formula, space group, system, theory, result
Sn4AuK3(110), "Pmmn, #59", "terminated by a half layer of K, with K and Sn beneath", r2SCAN, filled surface states above valence top 0.14 eV; tensile surface stress averaged over directions 0.1 N/m
Sn4(C2O4)(PO4)2, P21/c, "(011) surface, ending in O over SnO, P and SnO", r2SCAN, filled surface states above valence top 0.71 eV; empty surface states below conduction bottom 0.63 eV; tensile surface stress averaged over directions 0.4 N/m
Sc2(SO4)3 (scandium sulfate), "R-3c, #167", "(0001) surface plane, Sc-terminated, with 3 O beneath", r2SCAN, filled surface states above valence top 0.22 eV; empty surface states below conduction bottom 1.33 eV; tensile surface stress averaged over directions 0.1 N/m
monoclinic calcium pyroniobate(100), -, "terminated by a half layer of O, with Nb beneath", r2SCAN, filled surface states above valence top 0.38 eV; tensile surface stress averaged over directions 0.8 N/m
TlZnPO4 (thallium zinc phosphate), "P21, #4", "(100) surface plane, Tl-terminated, with O beneath", r2SCAN, filled surface states above valence top 0.12 eV; tensile surface stress averaged over directions 1.2 N/m
Hf4Ba5S13(100), "I4/mmm, #139", "Hf4Ba5S13-terminated, with Hf4Ba5S13 beneath", r²SCAN+rVV10, filled surface states above valence top 0.71 eV; tensile surface stress averaged over directions 0.9 N/m
CaSi2B2O8(100), "P-1, #2", "O-terminated, with SiO beneath", r2SCAN, filled surface states above valence top 0.24 eV; empty surface states below conduction bottom 0.20 eV; tensile surface stress averaged over directions -0.4 N/m
PdLaSbO6(10-12), "P-31c, #163", "terminated by 2 O, with 2 O and PdSb beneath", r2SCAN, filled surface states above valence top 0.77 eV; empty surface states below conduction bottom 0.58 eV; tensile surface stress averaged over directions 0.9 N/m
ordered Ba0.5Sr0.5O2(010), "C2/m, #12", "BaSrO4-terminated, with BaSrO4 beneath", r2SCAN, filled surface states above valence top 0.29 eV; tensile surface stress averaged over directions 1.4 N/m
scheelite-type yttrium chromate(V), -, "(001) surface plane, terminated by 2 O, with YCr beneath", r²SCAN+U, filled surface states above valence top 0.29 eV; tensile surface stress averaged over directions 1.6 N/m
SnBaO2(100), "P21/c, #14", "O-terminated, with Sn and O beneath", r2SCAN, filled surface states above valence top 0.11 eV; tensile surface stress averaged over directions -0.3 N/m
rocksalt cesium fluoride(110), "Fm-3m, #225", "terminated by a half layer of CsF, with CsF beneath", r2SCAN, filled surface states above valence top 0.12 eV; tensile surface stress averaged over directions 0.2 N/m